Computed values

Sr2SnI6 [C2/m] by r2SCAN+rVV10 => ΔHf -1.5 eV per atom
zinc gallium chromium sulfide ZnGaCr₄S₈ [F-43m] by HSE06 => calculated VBM–CBM gap 0.0 eV
vanadium tungsten silicide VWSi₄ [C2/m] by r²SCAN => absorption cross section per unit volume of a small sphere in water from 400 to 700 nm 5.3 μm²/μm³, absorption cross section per unit volume of a small sphere in water from 700 to 1350 nm 5.2 μm²/μm³
La₂MgZn₂ intermetallic [P4/mbm] by r²SCAN => net magnetic moment μ 0.3 Bohr magnetons per atom
Cd(NH₃)₂S [C2/c] by r2SCAN+rVV10 => energy above the convex hull 38 meV/atom, atomisation energy per atom 3.21 eV per atom, crystal density 2.95 g/cm3
LuSbI₆ [C2] by r2SCAN shifted to the HSE06 gap with spin–orbit coupling => long-wavelength refractive index 2.43, electronic dielectric constant 5.91, real part of the complex refractive index at 589 nm 2.70, birefringence Δn at long wavelengths 0.079, birefringence at 589 nm 0.131, Abbe number (νd) 5.5
Na₅Sr₃ intermetallic [P4/mmm] by r²SCAN => ΔHf 0.0 eV per atom
ordered Hf₀.₅Zr₁.₅Si [Fmm2] by r²SCAN (remark: metallic, and in good metals electrons carry most of the heat) => bulk-to-shear modulus ratio 1.37, longitudinal wave velocity 6.05 km s⁻¹, speed of sound (transverse waves) 3.68 km s⁻¹, Debye velocity 4.07 km s⁻¹, θD 452 K, minimum lattice thermal conductivity 1.0 W m⁻¹ K⁻¹
MnAs₂Te₄ [C2/m] by r2SCAN+rVV10 => largest spin magnetic moment in an atom-centered sphere 4.34 μB
thallium promethium terbium sulfide Tl₃PmTb₂S₆ [C2/m] by r2SCAN+rVV10 shifted to the HSE06 gap => long-wavelength refractive index 2.59, electronic dielectric constant 6.72, real part of the complex refractive index at 589 nm 2.78, birefringence Δn at long wavelengths 0.059, birefringence at 589 nm 0.075, direct optical absorption onset E_onset at 1 μm⁻¹ 3.08 eV
potassium manganese fluoride K₂MnF₅ [C2/c] by r2SCAN+U => net magnetic moment μ 0.0 Bohr magnetons per atom
calcium magnesium tin telluride Ca₂MgSn₃Te₆ [C2/m] by r2SCAN with spin–orbit coupling => spin splitting of the valence band 0.00 meV, linear-in-k valence-band spin-splitting parameter 0.00 eV Å, conduction-band spin splitting 0.00 meV, spin-splitting strength α in the conduction band 0.00 eV Å
Cs₂AgBr₃Cl [Amm2] by HSE06 => maximum absolute site-projected moment within Ag spheres 0.32 μB, maximum absolute site-projected moment within Br spheres 0.14 μB, maximum absolute site-projected moment within Cl spheres 0.11 μB
BaBSe₃ [C2/m] by r2SCAN+rVV10 => elastic stiffness C44 6.8 GPa, elastic stiffness C55 7.8 GPa, elastic stiffness C66 11.3 GPa, elastic stiffness C15 -7.5 GPa, elastic stiffness C25 -7.4 GPa, elastic stiffness C35 -1.8 GPa
InCr(BO₃)₂ [R-3] by r2SCAN+U => B 2p electron count per atom (filled states) 1.0, centre of gravity of the occupied B 2p states with respect to the top of the valence band -5.29 eV, O 2p electron count per atom (filled states) 4.9, centre of gravity of the occupied O 2p states with respect to the top of the valence band -3.66 eV
scandium gold aluminum silicide Sc₃AuAl₃Si₂ [P-62m] by r²SCAN => (ρλ)_max (worst transport axis) 36.3 ×10⁻¹⁶ Ω m²